formula; case; functional; remark; formation energy at the most stable site (charge +2) [eV]; formation energy at the most stable site (charge 0) [eV]
O-vacancy defect in an a-In-Ga-O film composition of In:Ga = 1:2 (atomic); 180-atom sample no. 6, Fermi level at the conduction band minimum, against ½O2; HSE06; "a learned potential made the glass; not checked against measurements"; 2.56; 2.61
an O vacancy in amorphous Ga-Zn oxide (Ga:Zn = 1:1); 162-atom sample no. 6, Fermi level at the conduction band minimum, against ½O2; HSE06 (relaxed in HSE06); "a learned potential made the glass; not checked against measurements"; 3.47; 2.77
V_O in amorphous In-Ga-Zn-O (In:Ga:Zn = 1:4:1 at. ratio); 174-atom sample no. 7, Fermi level at the conduction band minimum, against ½O2; HISS; "a learned potential made the glass; not checked against measurements"; 4.00; 3.27
O-vacancy defect in an a-In-Zn-O film composition of In:Zn = 5:1 (atomic); mean over samples, Fermi level at the conduction band minimum, against ½O2; HISS; "a learned potential made the glass; not checked against measurements"; 1.93; 2.59